{"formula": "SiMe4 adsorbed on bare CoSi2(111), ending in a Si-Co-Si trilayer", "case": "associative (non-dissociative) adsorption at 0.91 nm⁻²", "xc": "r2SCAN+rVV10", "d_min(H_ads···Si_surf), nonbonded [Å]": 3.13}
{"formula": "atomic H adsorbed on α-cristobalite SiO2(101) with 4.9 Si-H per nm²", "case": "adsorbate density 0.61 nm^-2", "xc": "r2SCAN+rVV10", "remark": "at best metastable, as a reacted form is lower in r2SCAN+rVV10", "d_min(H_ads···Si_surf), nonbonded [Å]": 3.29}